First-principles data

Crystal; Symmetry; System; Functional; Remark; Highest optical phonon frequency at Γ [cm⁻¹]
Hf2Zr2O; P-3m1; -; r²SCAN; without LO-TO splitting; 425
Hf3Si2; P4/mbm, No. 127; +0.5% biaxial strain parallel to (001); r²SCAN; without LO-TO splitting; 410
Ag2HgGeSe3Te; Cm; -; LDA; without LO-TO splitting; 259
LaBa2SbO6; C2/m, No. 12; in the Ba2LaBiO6 lattice; r²SCAN; without LO-TO splitting; 672
AlInNi2Pt2Ti2; P-4m2, No. 115; -; HSE; without LO-TO splitting; 320
Cd5Se2Te3; R3m, No. 160; -; PET-MAD-S 1.6 (machine-learned potential); without LO-TO splitting; 185
CdAgNaSiTe4; I-4, No. 82; in the NaAgZnSiTe4 lattice; PET-OMat-S (machine-learned potential); without LO-TO splitting; 352
VOCl2Br; C2/m, No. 12; in the TaOCl2Br lattice; r²SCAN+D3(BJ); without LO-TO splitting; 453